Calculated properties

1. melt-quenched amorphous InGaZnO4 (quench rate 3 K/ps), O atom (bonded to 1 In, 1 Ga and 1 Zn at 1.82 to 2.05 Å), quenched structure 8, no defects: HSE06 on r2SCAN geometries (remark: such values missed their lab check; a learned potential made the glass) C_Q(¹⁷O) 5.85 MHz